LaTi3SnSb3 (Fmm2) | r2SCAN | formation energy: -0.72 eV per atom
Pd4NaRbP4 (Pmc2_1), (100) face, another cut | r2SCAN | surface energy: 0.46 J/m²
ZnBa (R-3m) | optB86b-vdW | theoretical band gap: 0.00 eV
CuKrI (P4/nmm) | r2SCAN+rVV10 | lowest optical vibration at Γ: -25 cm⁻¹ | highest vibration at Γ, with the longitudinal shift: 165 cm⁻¹
AlAs with 50% GaAs, doped with 10^20.1 cm⁻³ Hg, grown at 900 °C with anion share 0.75 | VASP (PBEsol) (remark: in holes, at the solubility limit) | log10 of the doping limit per cm³: 18.45
Ga3Mo2Ti3 (P6_3/mcm) | r2SCAN | energy above competing phases: 41 meV/atom | states at Fermi level: 0.46 per eV per atom
Mo3TcC4 (P-6m2) | r2SCAN | formation energy: -0.13 eV per atom
AuCu3-type Pd3Sc, (111) face | learned potential, on a structure that it relaxed and DFT didn't | adsorption energy of C by a learned potential, which relaxed the structure: 2.66 eV | adsorption energy of CH3 by a learned potential, which relaxed the structure: 0.41 eV | adsorption energy of C less that of CH3 by a learned potential, which relaxed the structure: 2.25 eV
AlC3N3 (Fm-3m) | r2SCAN+rVV10 | magnetic moment: 0.00 μB per atom
Ni3Mg2Si Laves phase, (01-12) face, no spin | r2SCAN | surface energy: 1.90 J/m²
hBN with C on B(0,0) B(1,1) N(0,0) and Be on B(1,0) at (+3, +3)% strain | ΔSCF with r2SCAN | triplet above the ground state: 2.76 eV
Mg4TeS3 (P-6m2) | r2SCAN+rVV10 | density: 3.40 g/cm³ | energy above competing phases: 112 meV/atom | cohesive energy: 3.79 eV/atom
GaHfSb (P4/nmm) | r2SCAN | bulk modulus: 97 GPa
CaCsP (R-3m) | HSE06 | theoretical least direct gap: 2.02 eV
GaNi2 (P2/m) | r2SCAN (remark: the magnetic order is undecided) | magnetic moment: 0.07 μB per atom
Cu2ScLa (P4/mmm) | r2SCAN | volume: 20.1 Å³ per atom